First-principles data

With r²SCAN, we obtain for Ir Σ5 (001) twist GB (fcc) with Si (substitutional at the most compressed Ir site, one solute per 0.74 nm²) (remark: this method missed its lab check) a solute binding energy relative to a substitutional site in bulk Ir, negative if bound of -0.10 eV.